According to PBEsol, BaPt4Mg (space group F-43m) has an isotropic Poisson ratio (VRH) of 0.362, a polycrystalline longitudinal elastic wave velocity vl of 3.825 km s⁻¹, a polycrystalline shear wave velocity of 1.779 km s⁻¹ and a θD from elastic constants of 223.9 K.
According to r2SCAN, ordered Hg0.5Zn0.5S0.5Te0.5 (space group I2_12_12_1) (-0.75% [001] uniaxial strain) has an energy relative to the unstrained structure of 0.161 meV atom⁻¹ and a longitudinal stress in uniaxial tension (+) or compression (−) of -0.256 GPa.
According to rev-vdW-DF2, In2Ga3BP6 (space group Pmm2) (remark: doubtful: it includes the strain energy of another functional's geometry) has a ΔEf of -0.18 eV per atom.
As measured, CuGaTe2 (phase not stated) has a band gap of 1.23 eV (298 K, direct). At the HSE06 level, CuAu-type copper gallium telluride shows a calculated Eg of 0.69 eV.
At the AM05 level, Au2Ag (space group I4/mmm) (cell parameters taken from Au2In) shows a density of states within about 0.2 eV of the Fermi energy of 0.275 states/eV per atom and an average vF of 11.91 10⁵ m/s.
According to PBEsol, Tl2In3P3S3 (space group Pm) has a polycrystalline shear wave velocity of 1.558 km s⁻¹ and a θD from elastic constants of 173.7 K.
According to CHGNet 0.3.0 (machine-learned potential), CsCl-type iron monosilicide (biaxially strained by +1% in the (110) plane) has a cell volume per atom of 10.6 Å3/atom.
According to r2SCAN, ordered Mg0.4Cd0.4Hg0.2Te (space group Imm2) has a cell volume per atom of 34.7 Å3/atom.
At the PET-OMat-S (machine-learned potential) level, InB4AsSb4 (space group R3m) shows a lowest q = 0 optical phonon frequency ν_opt (minus sign if imaginary) of 24.82 1/cm.
According to LDA, Ba3Al2WO9 (space group P-3m1) has a calculated Eg of 2.42 eV.
At the HSE06 level, InCuSn (space group F-43m) (remark: without LO-TO splitting) shows a top zone-centre optical mode of 142 1/cm.
According to WC, SrPdH6 (space group R-3m) (-2.25% [0001] uniaxial strain, lateral dimensions fixed) has a calculated Eg of 1.77 eV.
According to WC, FeRuRhGe (space group F-43m) has a density of states within about 0.2 eV of the Fermi energy of 0.791 states/eV per atom, an average vF of 2.023 10⁵ m/s, a spin polarisation in the vicinity of the Fermi level of -73.17 % and a highest spin magnetic moment among all atomic sites of 3.039 μ_B.
According to r²SCAN+SOC, Cd2HgSSe2 (space group P3m1) has a cell volume per atom of 27.8 Å3/atom.
At the SCAN level, Rb2VMnF6 (space group Fm-3m) shows a ΔEf of -3.08 eV per atom.
At the PBEsol level, LaZnGa3 (space group I4mm) shows a bulk modulus of 79 GPa.